| compound | system | theory | remark | ε(+5/+2) − E_VBM, a-ZrO₂ [eV] |
|---|---|---|---|---|
| an O vacancy with added N near the interface of amorphous ZrO2 on amorphous Al2O3 | 0.1 Å into the amorphous Al2O3 from interface 1 | DFT-r2SCAN | one site in one model; the glass itself may hold the carrier; the passivant doesn't stay bonded at the defect; includes a wider rearrangement of the stack; an unsure charge correction; its depth differs with its charge; the same calculation in HSE06 missed its lab check | 0.26 |